1. cubic RuCuP (F-43m, #216): HSEsol theoretical electronic band gap 0.00 eV
2. tetragonal ordered Mg0.25Cd0.25Zn0.5S (P-42m, #111), constrained to the MgCdZn2Se4 lattice: HISS theoretical electronic band gap 3.08 eV